Relaxed structures from a DFT study of randomly placed Ar atoms on Al sites in Al (Fm-3m); 5.8 per 100 lattice sites

They can include metastable forms, forms that only their symmetry keeps from distorting, and reference structures, such as a clean host or a free molecule. Many lattices were held, and may come from another functional. Learned potentials proposed many of the starting structures, and made any amorphous part.

A periodic cell (196 Al and 12 Ar atoms), relaxed in PBEsol with the lattice free:
208
Lattice="4.1809 -9.8363 10.0883 4.7863 -7.6047 -12.0898 16.4955 6.2035 -0.4393" pbc="T T T"
Al 11.084 -5.084 -11.528
Al 19.43 -1.522 -10.672
Al 21.523 -3.414 -10.583
Al 17.479 -3.645 -10.524
Al 6.966 -7.531 -10.03
Al 8.829 -5.483 -9.977
Al 10.905 -7.289 -9.798
Al 14.948 -2.648 -9.366
Al 13.111 -4.851 -9.287
Al 15.097 -6.762 -8.92
Al 17.459 -1.566 -8.745
Al 21.578 -5.417 -8.588
Al 19.524 -3.448 -8.588
Al 19.388 0.501 -8.55
Al 17.507 -5.472 -8.403
Al 7.007 -9.539 -8.096
Al 4.963 -7.588 -8.107
Al 10.768 -9.362 -7.998
Al 8.869 -7.4 -7.916
Al 6.888 -5.479 -7.91
Ar 10.036 -3.604 -7.852
Al 15.216 -4.532 -7.192
Al 13.04 -3.025 -7.149
Ar 11.999 -6.598 -6.662
Al 19.609 -5.535 -6.697
Al 21.47 -3.489 -6.562
Al 17.579 -3.274 -6.604
Al 15.303 -1.67 -6.645
Al 19.482 -1.451 -6.617
Al 17.238 0.297 -6.636
Al 21.747 -7.292 -6.535
Al 17.756 -7.517 -6.194
Al 7.159 -11.471 -6.078
Al 15.187 -7.012 -6.078
Al 11.145 -11.276 -5.993
Al 2.676 -3.884 -5.955
Al 9.002 -9.391 -5.941
Al 6.848 -7.68 -5.928
Al 4.81 -5.649 -5.933
Al 6.794 -3.557 -5.852
Al 8.654 -5.602 -5.758
Al 8.698 -1.403 -5.548
Al 12.81 -0.91 -5.213
Al 16.783 -5.055 -4.877
Al 13.486 -4.352 -4.85
Al 11.044 -2.89 -4.782
Al 19.434 -3.902 -4.574
Al 21.736 -9.333 -4.531
Al 19.898 -7.113 -4.506
Al 15.228 0.062 -4.506
Al 17.087 2.159 -4.509
Al 13.892 -8.651 -4.319
Al 18.311 -9.593 -4.202
Al 7.237 -13.52 -4.109
Al 11.134 -9.219 -4.086
Al 4.845 -7.767 -4.111
Al 9.186 -11.385 -3.998
Al 11.112 -13.364 -3.938
Al 13.041 -11.311 -3.892
Al 8.763 -7.625 -3.878
Al 10.61 -5.495 -3.892
Al 4.669 -3.726 -3.902
Al 15.476 -2.709 -3.859
Al 17.634 -12.325 -3.834
Al 6.683 -5.642 -3.842
Ar 18.326 -0.822 -3.834
Al 15.112 -13.211 -3.671
Al 8.621 -3.513 -3.729
Al 6.623 -1.536 -3.707
Al 15.628 -10.554 -3.479
Al 14.809 -6.204 -3.432
Al 17.343 -7.186 -3.277
Ar 6.169 -10.816 -3.178
Al 12.927 -2.474 -2.856
Al 12.962 0.234 -2.591
Ar 20.523 -11.607 -2.46
Al 23.661 -9.369 -2.504
Al 21.752 -7.376 -2.493
Al 15.061 1.998 -2.548
Al 16.886 4.196 -2.468
Al 19.45 -5.621 -2.326
Al 20.765 -2.966 -2.327
Al 16.985 -4.509 -2.19
Al 12.61 -5.481 -2.108
Al 9.017 -13.375 -1.985
Al 11.101 -15.379 -1.947
Al 12.995 -13.375 -1.883
Al 11.067 -11.394 -1.88
Al 8.903 -9.558 -1.9
Al 12.763 -9.278 -1.859
Al 15.325 -8.457 -1.871
Al 19.398 -8.47 -1.919
Al 6.721 -7.674 -1.94
Al 10.721 -7.486 -1.927
Al 4.618 -5.76 -1.935
Al 2.525 -3.896 -1.946
Al 8.638 -5.545 -1.822
Al 6.634 -3.574 -1.805
Al 4.509 -1.749 -1.847
Ar 9.847 -0.706 -1.843
Al 10.72 -3.57 -1.695
Al 6.499 0.486 -1.635
Al 17.535 -10.356 -1.532
Al 17.282 -13.036 -1.295
Ar 17.578 -1.012 -1.167
Al 14.926 -3.197 -1.11
Al 14.889 -5.997 -0.779
Al 12.58 2.228 -0.724
Al 21.666 -9.31 -0.522
Al 16.82 2.187 -0.471
Al 14.687 4.081 -0.537
Al 21.347 -5.486 -0.415
Al 19.166 -3.732 -0.358
Al 14.653 0.269 -0.374
Al 12.646 -1.618 -0.285
Al 9.101 -15.415 0.012
Al 7.021 -13.485 0.006
Al 6.719 -9.638 0.015
Al 2.339 -1.903 0.009
Al 0.247 -0.032 -0.028
Al 11.042 -13.344 0.143
Al 8.894 -11.48 0.085
Ar 14.363 -11.361 0.077
Al 8.678 -7.627 0.131
Al 6.598 -5.652 0.065
Al 10.58 -5.649 0.128
Al 4.483 -3.799 0.072
Al 4.305 0.21 0.119
Al 10.895 -9.555 0.215
Al 4.573 -7.621 0.175
Al 12.71 -7.435 0.16
Al 8.65 -3.428 0.221
Al 6.554 -1.587 0.209
Ar 17.462 -7.321 0.373
Al 12.862 -4.23 0.376
Al 8.379 0.53 0.864
Al 10.405 2.521 0.899
Al 19.577 -9.689 1.182
Al 15.124 -1.963 1.293
Al 10.363 -1.284 1.345
Al 21.397 -7.499 1.547
Al 17.352 -3.621 1.527
Al 12.484 0.482 1.501
Al 15.189 -5.022 1.63
Al 16.784 0.234 1.586
Al 14.739 2.148 1.593
Ar 16.322 -9.836 1.747
Al 19.463 -5.565 1.662
Al 19.11 -1.569 1.655
Al 2.322 -3.986 1.908
Al 4.238 -1.836 2.015
Al 8.96 -13.49 2.135
Al 6.84 -11.644 2.114
Al 4.775 -9.714 2.092
Al 8.756 -9.588 2.145
Al 6.639 -7.657 2.087
Al 4.508 -5.713 2.069
Al 8.512 -5.566 2.095
Al 10.659 -3.807 2.103
Al 6.482 -3.639 2.105
Al 10.923 -11.494 2.238
Al 10.652 -7.5 2.175
Al 14.314 -7.396 2.368
Al 12.649 -9.408 2.464
Al 12.773 -2.094 2.619
Al 12.849 -5.048 2.999
Al 19.256 -7.75 3.404
Al 17.32 -5.691 3.416
Al 14.587 -0.04 3.44
Al 19.208 -3.603 3.61
Al 16.974 -1.713 3.558
Al 18.902 0.324 3.584
Al 21.317 -5.589 3.674
Al 14.883 -3.501 3.819
Al 4.277 -3.826 4.036
Al 4.603 -7.73 4.088
Al 6.543 -5.593 4.087
Al 10.321 -5.571 4.146
Al 8.797 -11.587 4.204
Al 6.693 -9.687 4.156
Al 8.524 -7.625 4.156
Al 10.59 -9.484 4.289
Al 12.421 -7.281 4.394
Ar 8.95 -2.102 4.414
Al 14.718 -9.086 4.697
Al 15.012 -6.201 4.688
Al 17.221 -7.896 5.288
Al 19.227 -5.746 5.515
Al 17.166 -3.745 5.492
Ar 11.523 -3.096 5.552
Al 19.009 -1.676 5.588
Al 15.014 -1.652 5.661
Al 4.472 -5.792 6.04
Al 4.595 -9.79 6.094
Al 6.55 -7.678 6.127
Al 6.72 -11.72 6.173
Al 8.644 -9.593 6.247
Al 8.418 -5.55 6.163
Al 10.487 -7.349 6.316
Al 12.551 -9.066 6.385
Al 14.777 -4.285 6.543
Al 14.936 -7.465 7.157
Al 17.139 -5.845 7.272
Al 18.971 -3.743 7.613
Al 4.44 -7.833 8.079
Al 6.542 -9.716 8.15
Al 8.451 -7.662 8.217
Al 12.695 -7.417 8.791

A periodic cell (196 Al and 12 Ar atoms), relaxed in PBEsol with the lattice free:
208
Lattice="4.3709 -8.1625 -11.7797 -14.0205 4.9584 -8.7268 8.104 11.9564 -3.9496" pbc="T T T"
Al -2.472 8.178 -22.918
Al -0.552 6.19 -22.484
Al -6.881 1.814 -20.698
Al -2.684 6.366 -20.669
Al -0.758 8.297 -20.517
Al -0.776 4.24 -20.313
Al 1.257 6.268 -20.301
Al -4.696 0.267 -20.105
Al -2.835 2.361 -20.11
Ar -6.027 6.151 -19.37
Ar -1.847 11.22 -19.405
Al -8.75 -1.768 -18.647
Al -7.952 3.1 -18.622
Al -2.866 8.106 -18.457
Al -4.965 9.856 -18.513
Al -6.75 -3.779 -18.433
Al -6.986 0.333 -18.365
Al -5.089 2.466 -18.41
Al -0.882 6.209 -18.423
Al 1.055 8.331 -18.383
Al 1.197 4.271 -18.255
Al -4.79 -1.754 -18.245
Al -2.763 0.248 -18.184
Al -0.819 2.282 -18.245
Al 5.207 4.265 -18.21
Al 3.205 6.317 -18.239
Al 1.214 0.221 -18.125
Al 3.245 2.293 -18.125
Al -5.327 11.879 -16.677
Al -2.912 6.157 -16.48
Al -4.869 8.058 -16.462
Al -0.963 8.319 -16.47
Al -2.996 10.269 -16.491
Al -6.91 -1.663 -16.417
Al -4.93 0.373 -16.391
Al -2.943 2.374 -16.42
Al -5.026 4.333 -16.391
Al -0.915 4.276 -16.364
Al -6.979 6.355 -16.45
Al 0.982 10.329 -16.428
Al -4.861 -3.694 -16.271
Al -7.042 2.296 -16.275
Al 3.202 4.337 -16.253
Al 6.992 4.377 -16.278
Al 1.108 6.314 -16.343
Al 3.03 8.37 -16.273
Al -2.79 -1.743 -16.191
Al -0.819 0.3 -16.172
Al 3.188 0.299 -16.157
Al 1.147 2.303 -16.244
Al 5.191 6.405 -16.218
Al 1.156 -1.759 -16.05
Ar -0.686 -4.734 -15.1
Ar 5.98 1.279 -14.941
Al 8.877 3.883 -14.562
Al -8.825 6.391 -14.515
Al -4.998 10.251 -14.496
Al -2.918 12.211 -14.485
Al -5.001 13.824 -14.532
Al -5.008 -1.591 -14.351
Al -7.04 0.357 -14.388
Al -4.974 2.341 -14.362
Al -2.95 4.289 -14.365
Al -7.05 4.353 -14.359
Al -4.943 6.255 -14.357
Al -0.968 6.318 -14.39
Al -6.86 8.257 -14.425
Al -2.96 8.26 -14.445
Al -0.971 10.276 -14.426
Al -2.923 0.368 -14.326
Al -0.888 2.341 -14.257
Al -9.021 2.428 -14.347
Al 3.045 2.459 -14.254
Al 1.06 4.375 -14.313
Al 3.109 6.345 -14.273
Al 1.036 8.306 -14.339
Al 5.117 8.375 -14.266
Al 3.021 10.384 -14.34
Al 3.311 -1.546 -14.19
Al 5.145 4.379 -14.156
Al 7.213 6.356 -14.16
Al -3.053 -3.51 -14.121
Al -0.824 -1.666 -14.126
Al 1.218 0.36 -14.143
Al 1.59 -3.546 -13.688
Ar 8.25 0.196 -13.44
Ar 4.02 -5.964 -13.12
Al -11.447 1.85 -12.812
Al -7.131 10.444 -12.582
Al -2.877 14.315 -12.649
Al -8.933 8.367 -12.537
Al -4.979 12.187 -12.454
Al -0.989 12.328 -12.473
Al -7.015 14.041 -12.519
Al -9.04 0.448 -12.403
Al -5.035 0.399 -12.364
Al -4.977 4.314 -12.359
Al -7.027 6.324 -12.36
Al -2.969 6.303 -12.356
Al -5.006 8.328 -12.398
Al -0.986 8.299 -12.375
Al -2.982 10.274 -12.419
Al 0.994 10.328 -12.376
Al 0.936 -5.736 -12.253
Al -2.945 2.339 -12.318
Al -7.081 2.442 -12.335
Al -0.91 4.325 -12.282
Al 1.073 6.331 -12.298
Al 3.055 8.379 -12.339
Al 7.059 8.412 -12.286
Al -2.969 -1.527 -12.243
Al -0.839 0.377 -12.241
Al 1.176 2.341 -12.194
Al 3.091 4.338 -12.219
Al 5.069 6.384 -12.239
Al -0.833 -3.542 -12.132
Al 9.946 3.849 -12.08
Al 7.175 4.465 -12.069
Al 4.412 -2.574 -12.024
Al 1.478 -1.4 -12.035
Ar -10.179 4.657 -12.004
Al 9.082 6.586 -12.029
Ar 4.995 1.094 -11.808
Al -7.09 12.266 -10.497
Al -3.037 12.352 -10.484
Al -1.086 14.361 -10.497
Al -7.104 0.406 -10.433
Al -5.014 2.354 -10.359
Al -7.054 4.4 -10.39
Al -5 6.329 -10.365
Al -3.026 8.317 -10.371
Al -6.92 8.422 -10.36
Al 4.997 8.47 -10.355
Al -8.976 10.188 -10.444
Al -5.02 10.341 -10.425
Al -1.04 10.348 -10.393
Al 0.941 12.316 -10.418
Al 1.39 -3.582 -10.297
Al -0.901 -1.549 -10.291
Al -2.935 0.434 -10.283
Al -2.991 4.341 -10.305
Al -0.971 6.304 -10.289
Al 3.049 6.447 -10.274
Al -8.91 6.608 -10.319
Al 0.977 8.361 -10.323
Al 2.965 10.358 -10.289
Al -0.901 2.387 -10.234
Al 1.143 4.352 -10.218
Al 4.967 4.373 -10.199
Al 2.571 -6.104 -10.082
Al 1.245 0.55 -10.089
Al 6.947 6.564 -10.149
Al 3.274 -1.284 -9.863
Al 4.269 -4.039 -9.787
Al -12.875 4.3 -9.037
Al -10.994 6.437 -8.588
Al -7.116 2.371 -8.469
Al -9.061 4.392 -8.52
Al 0.757 14.269 -8.504
Al -3.027 -1.538 -8.372
Al -5.066 0.394 -8.362
Al 4.304 2.26 -8.36
Al -5.072 4.339 -8.353
Al -7.008 6.401 -8.358
Al -5.065 8.369 -8.355
Al -1.141 8.371 -8.368
Al -3.105 10.376 -8.397
Al -1.173 12.357 -8.441
Al 0.918 -1.58 -8.285
Al -2.997 2.361 -8.273
Al -3.074 6.316 -8.287
Al 0.891 10.399 -8.328
Al 2.945 12.267 -8.253
Al -0.881 0.443 -8.204
Al 1.281 2.499 -8.194
Al -1.034 4.34 -8.246
Al 6.832 4.437 -8.202
Al 0.885 6.366 -8.207
Al 5.119 6.861 -8.18
Al 2.81 8.356 -8.209
Al 4.863 10.185 -8.245
Al 3.113 4.842 -8.098
Al 4.994 -0.513 -7.773
Al 3.208 -2.797 -7.614
Al -7.111 4.37 -6.379
Al 0.713 8.418 -6.4
Al -1.095 -1.611 -6.278
Al -3.102 0.355 -6.307
Al -5.115 2.34 -6.34
Al -0.923 2.311 -6.26
Al -5.107 6.312 -6.282
Al -1.133 6.375 -6.251
Al 4.827 12.262 -6.264
Al 0.931 -3.422 -6.204
Al -3.122 4.296 -6.231
Al 0.851 4.404 -6.197
Al 6.579 10.149 -6.181
Al 5.178 5.13 -6.093
Al 3.262 3.277 -5.971
Al 6.818 7.281 -5.997
Ar 2.079 0.262 -5.816
Ar 3.842 8.509 -4.971
Al -1.142 0.173 -4.29
Al -2.761 2.234 -4.243
Al -1.18 4.457 -4.241
Ar 2.222 6.141 -3.632
Al 0.877 -0.894 -3.08
Ar 1.937 2.82 -3.049

A periodic cell (196 Al and 12 Ar atoms), relaxed in PBEsol with the lattice free:
208
Lattice="0.0376 9.2164 13.5146 -0.1768 -12.0666 7.8467 16.4081 0.1831 -0.0767" pbc="T T T"
Al 8.169 0.096 0.065
Ar 11.156 -1.631 1.129
Al 14.402 -0.137 1.427
Al -0.01 -2.21 1.594
Al 2 -0.177 1.772
Al 3.923 -2.184 1.862
Al 7.997 -2.113 2.03
Al 6.014 -0.262 2.075
Al 8.775 0.552 2.651
Al 12.289 -4.128 3.391
Al 16.282 -4.011 3.424
Al 14.233 -2.13 3.438
Al 1.779 -2.15 3.715
Al 3.865 -4.185 3.76
Al 11.128 0.705 3.833
Al 7.971 -4.135 4.028
Al 5.905 -2.257 3.955
Al 3.79 -0.289 3.975
Al 14.906 0.393 3.989
Al 13.158 2.492 4.148
Al 1.084 0.5 4.331
Al 9.029 -1.559 4.531
Al 4.742 2.195 4.639
Al 11.805 -1.747 4.725
Al 6.728 0.209 4.838
Al 14.35 -4.012 5.363
Al 10.376 -3.916 5.42
Al 9.04 1.714 5.404
Al 16.219 -5.973 5.503
Al 14.298 -7.929 5.622
Al 12.348 -5.953 5.611
Al 1.613 -4.069 5.627
Al 1.905 -8.133 5.815
Al 3.813 -6.056 5.845
Al 5.925 -4.321 5.88
Al 3.736 -2.419 5.949
Al 10.144 -8 5.983
Al 6.029 -7.884 6.002
Al 8.153 -6.064 6.052
Al 2.112 2.315 6.348
Al 13.926 -1.524 6.427
Al 14.344 1.216 6.415
Al 11.432 0.352 6.479
Al 4.258 0.373 6.587
Al 6.244 -1.736 6.723
Al 8.624 -0.499 7.023
Ar 1.108 -0.824 7.057
Al 8.315 -3.477 7.151
Al 4.581 3.269 7.234
Al 11.039 2.899 7.293
Al 10.712 -2.087 7.412
Al 6.721 1.411 7.371
Al 14.333 -10.006 7.501
Al 1.607 -6 7.549
Al 12.716 -3.937 7.483
Al 15.905 -3.745 7.537
Al 13.816 3.625 7.466
Al 10.457 -5.664 7.612
Al 10.244 -10.215 7.743
Al 12.237 -8.029 7.667
Al -0.098 -8.245 7.81
Al 14.472 -6.101 7.764
Al 8.431 3.436 7.804
Al 6.096 -9.934 7.964
Al 1.988 -9.95 8.057
Al 16.272 2.412 8.088
Al 2.168 -3.496 8.334
Al 15.927 5.175 8.324
Al 11.978 5.445 8.365
Al 4.189 -1.535 8.594
Al 15.034 -0.344 8.595
Al 12.777 1.28 8.65
Ar 5.18 -4.483 8.992
Al 2.431 3.111 9.119
Al 12.728 -1.627 9.158
Al 6.78 -0.768 9.221
Al 4.561 1.147 9.216
Al 4.22 5.207 9.375
Al 12.234 -10.346 9.481
Ar 7.239 -6.664 9.461
Al 6.343 3.255 9.479
Ar 3.883 -7.075 9.583
Al 12.412 -6.143 9.574
Al 14.109 -8.331 9.691
Al 11.019 -3.739 9.656
Al 8.228 5.384 9.666
Al 4.115 -10.301 9.797
Al 16.189 -10.184 9.759
Al 8.31 -3.071 9.766
Al 10.363 3.676 9.79
Al 14.056 -4.007 9.869
Ar 9.909 0.47 9.882
Al -0.028 -2.798 10
Ar 1.606 0.096 10.062
Al 12.99 3.548 10.21
Ar 9.803 -8.016 10.352
Al 14.885 1.616 10.485
Ar 0.591 -6.204 10.635
Al 6.644 -9.749 10.779
Al 0.275 3.371 10.773
Al 14.743 5.482 10.854
Al 2.538 -2.961 11.118
Al 12.396 7.156 11.149
Al 2.079 -9.426 11.204
Al 14.706 -0.99 11.184
Al 4.597 -1.125 11.263
Al 6.378 1.094 11.329
Al 4.236 3.021 11.282
Al 2.333 5.009 11.34
Al 4.135 7.199 11.408
Al 8.271 3.182 11.48
Al 6.187 5.178 11.467
Al 8.038 -1.129 11.623
Al 6.383 -3.429 11.729
Al 10.195 5.568 11.714
Al 8.185 7.36 11.652
Al 12.284 -2.276 11.852
Al 12.161 -5.068 12.001
Al 9.795 -3.594 12.003
Ar 11.944 1.052 12.108
Al 14.533 -3.885 12.574
Ar 15.795 -7.892 12.664
Al 0.3 -2.56 12.77
Al 14.602 3.146 12.777
Al 12.566 4.885 12.754
Al 3.198 -7.559 12.884
Al 16.315 0.937 12.874
Al 14.543 7.215 12.932
Al 5.122 -5.624 13.01
Al 7.845 -5.499 12.974
Al 1.994 2.834 13.045
Al 0.116 5.078 13.04
Al 2.353 -4.917 13.099
Al 6.684 -8.274 13.178
Al 2.305 -0.887 13.174
Al 4.166 1.06 13.169
Al 2.097 7.107 13.239
Al 11.978 -7.479 13.28
Al 9.325 -7.646 13.423
Al 4.24 -2.95 13.384
Al 10.143 -1.112 13.375
Al 8.264 1.087 13.357
Al 6.175 3.092 13.367
Al 10.13 3.35 13.449
Al 4.148 5.06 13.358
Al 6.114 -0.883 13.498
Al 8.129 5.235 13.497
Al 6.094 7.155 13.466
Al 4.216 9.162 13.514
Al 14.225 -1.305 13.736
Al 8.002 -2.825 13.785
Al 10.455 -5.231 14.225
Al 13.823 -5.842 14.326
Al 0.031 -4.997 14.429
Al 12.583 -3.403 14.567
Al 14.324 1.219 14.938
Al 14.318 5.216 14.88
Al -0.025 3.015 15.038
Al 12.329 3.138 14.958
Al 2.019 4.967 15.136
Al 1.988 -6.868 15.198
Al 1.911 -2.891 15.174
Al 0.115 -0.817 15.196
Al 2.057 1.112 15.215
Al 6.159 -6.655 15.346
Al 12.1 -0.712 15.27
Al 10.167 1.212 15.316
Al 4.029 3.029 15.255
Al 3.946 -4.837 15.422
Al 4.034 -0.86 15.378
Al 6.051 1.124 15.357
Al 8.041 3.118 15.439
Al 6.033 5.086 15.383
Al 5.997 -2.815 15.543
Al 10.07 -2.752 15.528
Al 8.075 -0.73 15.532
Al 8.057 -4.76 15.584
Al 9.956 5.089 15.609
Al 15.23 -2.865 15.729
Al 13.823 -4.818 16.815
Al 14.336 3.163 16.946
Al 14.355 -0.634 17.074
Al -0.039 1.094 17.167
Al 12.247 1.313 17.162
Al 1.947 3.056 17.207
Al 10.101 -4.825 17.296
Al 12.152 -2.676 17.257
Al 1.968 -0.916 17.272
Al 5.955 3.085 17.328
Al 3.928 -2.826 17.368
Al 10.122 -0.714 17.44
Al 3.988 1.118 17.393
Al 10.122 3.065 17.407
Al 6.007 -4.777 17.452
Al 8.051 -2.706 17.527
Al 6.01 -0.781 17.488
Al 8.058 1.221 17.484
Ar 0.783 -4.691 17.777
Al 14.511 -2.809 18.762
Al 12.339 -0.646 19.093
Al -0.041 -0.908 19.165
Al 10.138 -2.898 19.323
Al 5.997 -2.764 19.428
Al 2.154 -2.636 19.46
Al 8.135 -0.674 19.519
Al 4.078 -0.655 19.585
Al 12.495 -2.779 20.716
Al -0.075 -2.969 21.041
